Calculated properties

## amorphous In-Ga-Zn-O (In:Ga:Zn = 1:2:1), O atom (bonded to 3 Ga; 2.61 Å from the defect) at interstitial H (charge -1; as a hydroxyl; nearest metals In at 2.7 Å, In at 2.9 Å, Ga at 3.1 Å, Ga at 3.2 Å and In at 3.2 Å)
r2SCAN meta-GGA results
remark: not checked against measurements; a learned potential made the glass; metals trap two of the electrons, and in HSE06 such forms are almost never as stable as charge +1; includes a lasting rearrangement of the glass; without the cell's charged background, about 0.2 eV higher per unit of positive charge; with the core hole its sign may differ
initial-state contribution to the O 1s binding energy shift from the average over O atoms in the defect-free film: -0.08 eV
change in the atom's initial-state O 1s binding energy on introducing the defect: 0.14 eV

## P_Mo substitutional defect in amorphous MoN, mean over sites
RPBE on r²SCAN geometries results
remark: not checked against measurements; a learned potential made the glass
substitution energy relative to bulk P and bulk Mo: 1.54 eV

## hydroxylated α-Al2O3(0001), with 15.3 bridging OH per nm², band of the O-H stretch of hydrogen-bonded OH bonded to two Al and Ru (one mode per cell) at the reacting site after the step Ru(dmbd)(CO)3 → Ru(dmbd)(CO)2* + CO (dmbd = 2,3-dimethylbutadiene), 1.4 nm² cell
r²SCAN+rVV10 results
remark: such values missed their lab check in r2SCAN+rVV10; the product may have lower forms
ω_harm: 3452 cm-1
ω_harm (D in place of H): 2513 cm-1

## rutile TiO2 (space group P42/mnm), Au on Ti's site, net spin 1 μB at charge 0 and 0 μB at charge -1, in a metastable form at charge 0 and -1
HSE06 hybrid DFT results
remark: one charge is never the lowest (negative U); depends on the cell's size; a lower state was found; such barriers missed their lab check, and real ones can be far lower
Eb (Marcus), electron capture, q = 0: 0.19 eV

## wurtzite Al0.67Sc0.33N(0001) capacitor with short-circuited Mo(110) electrodes, 8 cation planes thick, ordered alloy with zigzag chains of the rarer cation, bcc Mo strained to fit the film, abrupt single-domain model, with W in place of the metal of the electrode's first plane at its top interface, polarized away from the top interface, planes counted from the interface that the polarization points away from
r²SCAN+rVV10 results
remark: not checked against measurements
layer-projected DOS at the Fermi energy, cation layer 7: 0.011 per eV per cation
layer-projected DOS at the Fermi energy, cation layer 8: 0.054 per eV per cation

## bare monoclinic ZrO2(001), ordered monolayer of the carboxylic acid C5H10O2 (R-COOH → RCOO* + H*, R = butyl, H* on a surface anion), 2.48 molecules per nm², 2 per cell
optB88-vdW on rev-vdW-DF2 geometries results
remark: this kind of calculation missed its lab check; such changes were mostly too negative; the surface may rebuild to a lower form; includes a rearrangement of the surface
ΔΦ (vacuum level shift, no band bending): -1.49 eV

## chd adsorbed on Ru(0001) precovered with 1.3 dmbd per nm², 1.59 nm² cell, chd: 1,3-cyclohexadiene, dmbd: 2,3-dimethylbutadiene
rev-vdW-DF2 results
remark: this method missed its lab check on clean surfaces
surface binding energy of the adsorbate, Eb (negative if bound): -2.13 eV

## In2O3 (amorphous), In atom (bonded to 6 O; 2.88 Å from the defect) at interstitial H (charge -1; as a hydroxyl; nearest metals In at 2.6 Å, In at 2.7 Å, In at 2.7 Å, In at 2.8 Å and In at 2.9 Å)
HSE06 on r²SCAN geometries results
remark: such values missed their lab check, which had only other elements; a learned potential made the glass; it may ionize in a larger cell; metals trap two of the electrons, and in HSE06 such forms are almost never as stable as charge +1; includes a lasting rearrangement of the glass
¹¹⁵In nuclear quadrupole coupling constant (C_Q): -189 MHz

## cubic diamond (carbon), hydrogen–beryllium complex (H_{i}–Be_{C}), net spin 1 μB at charge 0 and 0 μB at charge -1
r2SCAN meta-GGA results
remark: this method missed its lab check
(0/-1) thermodynamic transition level above the valence band edge: 0.45 eV
(0/-1) thermodynamic transition level below the conduction band edge: 3.90 eV

## pristine Rh(111), ordered monolayer of the sulfonic acid C18H38O3S (R-SO3H → RSO3* + ½ H2, R = octadecyl), 3.22 molecules per nm², 1 per cell
rev-vdW-DF2 results
remark: this kind of calculation missed its lab check; such changes were mostly too negative
work function difference (coated minus uncoated): -0.25 eV

## bare Au(111) surface, band of the rock of CH3 bonded to Si (mixed with the antisymmetric Si-C stretch of CH3 bonded to Si; the 2nd highest in wavenumber of 3 such; 2 modes per cell) at the reacting site after the step SiMe3(NMe2) → SiMe3* + NMe2*, 1.2 nm² cell
r²SCAN+rVV10 results
remark: such values missed their lab check in r2SCAN+rVV10; the real surface's full reconstruction is left out; the product may have lower forms
ω_harm (intensity-weighted mean): 743 cm-1

## alpha-cristobalite SiO2 (101) surface carrying 4.9 × 10¹⁴ NH2/cm², band of the N-H stretch of weakly hydrogen-bonded NH2 bonded to Hf and Si (the higher in wavenumber of 2 such; one mode per cell) at the reacting site after the step N-H* + Hf(NEtMe)4 → N-Hf(NEtMe)3* + HNEtMe, 1.6 nm² cell
DFT (PBEsol) results
remark: not checked against measurements; one of several forms of this termination; the product may have lower forms; rough, from few k-points
integrated IR absorption intensity per cell, summed over both in-plane polarisations: 76 km/mol